Computed values

- Pd₂Au₃Bi₂ [P1̄]: r2SCAN meta-GGA B0 95 GPa
- Sr₂GaAsTe₅ [Cmc2₁]: r2SCAN+SOC hole-band spin splitting 120 meV, SOC-induced conduction-band spin splitting 21 meV, spin-splitting coefficient α for conduction electrons 0.77 eV Å
- La₄YIn₅ [P4/mmm]: r2SCAN meta-GGA La 5d PDOS per atom integrated over occupied states 2.2, La 5d-band center vs. EF (occupied states) -1.74 eV, La 4f PDOS per atom integrated over occupied states 0.1, La 4f-band center vs. EF (occupied states) -1.01 eV, Y 4d PDOS per atom integrated over occupied states 2.0, Y 4d-band center vs. EF (occupied states) -1.99 eV
- AgPtSbO₆ [P3̄1c]: r2SCAN meta-GGA Ag-4d N(EF) per eV per Ag atom 0.64, Pt-5d N(EF) per eV per Pt atom 0.42, Sb-5s N(EF) per eV per Sb atom 0.006, Sb-5p N(EF) per eV per Sb atom 0.023, O-2p N(EF) per eV per O atom 0.25
- Cs₃K₃GeI₈ [R3̄m]: r2SCAN+rVV10 calculated SOC-corrected minimum direct gap 3.26 eV
- C₁₄H₁₃BN₆ORuS [P1̄]: r2SCAN+rVV10 electron effective mass m* along a direction tilted 7° from the reciprocal axis a* 12 mₑ, me* (7° from [001]) 28 mₑ
- AgPS₄ [P1̄]: r2SCAN+SOC r2SCAN+SOC band gap 0.56 eV
- Ta4InGaC2 [P-6m2]: r2SCAN meta-GGA rigidity modulus 115 GPa, E 290 GPa, Poisson ratio (ν) 0.26, theoretical density 13 g cm⁻³, bulk modulus 199 GPa, elastic anisotropy index Aᵁ 0.18
- MgCd₃Cl₈ [R3̄m]: r2SCAN+rVV10 ΔEf -1.6 eV/atom
- Sc₂MgSi₂ [P4/mbm]: r2SCAN meta-GGA Sc-3d N(EF) per eV per Sc atom 0.52, Si-3p N(EF) per eV per Si atom 0.16
- SrFeTi(PO₄)₃ [R3c]: r2SCAN+U shifted to the HSE06 gap ordinary index no at 589 nm (E ⊥ c) 1.80, refractive index for 589 nm light polarised parallel to the c-axis 1.83
- CsYMnCl₆ [P312]: HSE06 hybrid DFT calculated min. direct gap 5.50 eV